With r2SCAN+rVV10, we obtain for the etch step (*O)3SiF + HF(g) + NH3(g) → (*O)2SiF2 + *OH + NH3(g) (HF breaking the Si-O back bond, with NH3 as the proton's relay) on F-terminated α-cristobalite SiO<sub>2</sub>(101) (4.9 F nm⁻²) (simulation cell of 1.63 nm²) a ΔZPE for co-adsorption of both molecules prior to reaction of 0.16 eV and a zero-point correction ΔE<sub>ZPE</sub> to the energy of reaction from isolated reactants to isolated products of 0.09 eV.